{"compound": "cubic molybdenum", "space_group": "Im-3m, No. 229", "system": "random distribution of Ru on the Mo sublattice, 3.0 per 100 lattice sites", "method": "PBEsol", "typical nearest-neighbour Ru–Ru separation [angstrom]": 5.28, "typical interatomic distance from ruthenium to the closest molybdenum atom [angstrom]": 2.71, "typical nearest-neighbour Mo–Mo separation [angstrom]": 2.69}